DFT results

ZrSe2O6 [P-3m1, trigonal] (under biaxial strain of +3% in the (0001) plane, other dimensions fixed) was studied in rev-vdW-DF2, where its harmonic mean of the directional hole effective masses equals 1.918 m0, its strain energy Es equals 15.70 meV per atom and its mean biaxial stress (tension positive) equals 5.310 GPa.
Within r2SCAN+rVV10, SnAs4Se7 [P-3m1, trigonal] (+1.2% axial strain in the [11-20] direction) is found to have an a-axis lattice constant of 3.842 Å, a c-axis length of 22.05 Å, a density of 5.679 g/cm3, an average distance from each atom to its closest neighbor of 2.697 Å, a minimum distance from As to its nearest neighbors of 2.609 Å and a d_max from As to its first coordination shell of 2.845 Å.